[DFT-r2SCAN] low-density amorphous InGaZnO4 (5.24 g/cm³), In atom (bonded to 4 O; 2.21 Å from the defect) at an O vacancy (charge +2; the missing O was bonded to 1 In, 1 Ga and 1 Zn; nearest metals In at 2.2 Å, Zn at 2.2 Å, Ga at 2.8 Å, Zn at 3.1 Å and In at 3.5 Å) (remark: not checked against measurements; a learned potential made the glass; includes a lasting rearrangement of the glass; without the cell's charged background, about 0.2 eV higher per unit of positive charge; with the core hole its sign may differ): initial-state indium 1s core-electron binding energy minus its mean value in the film without defects = 0.21 eV, In 1s BE shift (initial state only, same atom, defective minus pristine) = 0.13 eV
[r²SCAN+rVV10] mono-H-terminated Si(100)-(2×1) (one H bonded to each dimer atom), etch step (*Si)2(*SiH)SiH + H(g) → (*Si)(*SiH)SiH2 + *Si• (H• breaking the Si-Si back bond), 1.18 nm² supercell (remark: not checked against measurements): E(product) − E(separated reactants) = -0.99 eV
[rev-vdW-DF2] the reaction CoO* → Co* + O* on Co(0001) (remark: this method missed its lab check; the saddle has no imaginary mode on a rigid slab): barrier height from the adsorbed reactant to the transition state = 0.05 eV
[r²SCAN-D4//ωB97X-D3(BJ)] gas-phase ion-pair dissociation e⁻ + GeF2(OH)2 → GeF(OH)2⁺ + F⁻ + e⁻ (remark: not checked against measurements): 0 K thermochemical threshold energy = 10.51 eV
[PBEsol on HSE06 geometries] monoclinic hafnia, titanium substituting for hafnium (Ti_Hf), charge +1, spin 1/2, about C1 symmetry, nucleus: Hf with 7 O at 2.03 to 2.23 Å, 2.23 Å from the atom with the most spin: spin-up minus spin-down electron count in the atom's Voronoi cell = -0.009 electrons
[ωB97M-V//ωB97X-D3(BJ)] the gas-phase dissociation VO(OH)3⁺ → VO(OH)2 + OH⁺ (remark: not checked against measurements; unsure, as CCSD(T) disagrees): E_diss at 0 K = 5.77 eV
[B2GP-PLYP-D3(BJ)//ωB97X-D3(BJ)] reaction BCl2(NH2)(g) + e⁻ → BCl2(g) + NH2⁻(g) (remark: not checked against measurements): 0 K thermochemical threshold energy = 5.08 eV
[DFT (LDA)] polar o-HfO2 with 6.25% of the cations replaced by Bi and 1.56% of the O sites left vacant as compensation, 0 GPa, Hf30Bi2O63 quasirandom supercell, single configuration, single domain, 1-axis on the long axis, 3-axis on the polarization vector as defined from cubic fluorite (remark: not checked against measurements): stiffness tensor element c44 = 90 GPa, stiffness tensor element c55 = 90 GPa, stiffness tensor element c66 = 126 GPa
[CCSD(T)//PBE0-D3(BJ)] gas-phase reaction Hf(CH2SiMe3)(NMe2)3 → Hf(NMe2)3 + CH2SiMe3 (remark: not checked against measurements): bond dissociation enthalpy at 298 K = 347.2 kJ/mol
[r²SCAN-D4//ωB97X-D3(BJ)] gas-phase dissociative electron attachment e⁻ + nPrSH → CH3CH2CHSH + H⁻, parent molecule: 1-propanethiol (remark: not checked against measurements): 0 K thermochemical threshold energy = 3.05 eV
[r²SCAN+rVV10] Lu-doped wurtzite GaN with Lu on 16.7% of cation sites, (0001) film, biaxial strain ε = -3%, one Ga40Lu8N48 quasirandom cell, no domain walls (remark: not checked against measurements): stiffness tensor element c11 = 337 GPa, stiffness tensor element c12 = 167 GPa, stiffness tensor element c13 = 128 GPa, stiffness tensor element c33 = 360 GPa, stiffness tensor element c44 = 67 GPa
[DFT-r2SCAN] amorphous 2:1:1 indium-gallium-zinc oxide, 36 In atoms, defect-free, melt-quenched sample 3 (remark: not checked against measurements; a learned potential made the glass): site-to-site standard deviation of the initial-state indium 1s core-level shift = 0.30 eV, most negative initial-state In 1s XPS chemical shift from the mean binding energy = -0.68 eV, maximum initial-state In 1s binding-energy shift relative to the mean over these atoms = 0.76 eV